Calculated properties

At the revTPSS level, Zn2Sn2C3 (space group R3m) shows a density of states within about 0.2 eV of the Fermi level of 0.143 states/eV per atom. At the DFT-PBE level, Au3In2Sn (space group C2/m) (remark: doubtful: it relaxed to a cell whose proportions differ from the given one's by over 8%) shows a density of states within about 0.2 eV of the Fermi level of 0.354 states/eV per atom. According to SCAN, Be2CaGe2 (space group P4/nmm) has a density of states within about 0.2 eV of the Fermi level of 0.131 states/eV per atom. At the DFT-PBEsol level, NbZr2TiN4 (space group Cmmm) shows a density of states within about 0.2 eV of the Fermi level of 0.410 states/eV per atom. At the DFT-PBE level, AlSc2P3 (space group Immm) shows a density of states within about 0.2 eV of the Fermi level of 0.131 states/eV per atom. At the r2SCAN+rVV10 level, CSi2 (space group P-3m1) shows a density of states within about 0.2 eV of the Fermi level of 0.192 states/eV per atom. According to DFT (LDA), CdSiTe2 (space group P-6m2) (remark: doubtful) has a density of states within about 0.2 eV of the Fermi level of 0.136 states/eV per atom. At the DFT (LDA) level, Nb2MnFe (space group P4/mmm) shows a density of states within about 0.2 eV of the Fermi level of 0.837 states/eV per atom, a mean Fermi velocity of 3.190 10⁵ m/s, a spin polarisation near the Fermi level of 43.17 % and a largest spin moment on one atom of 0.788 μB.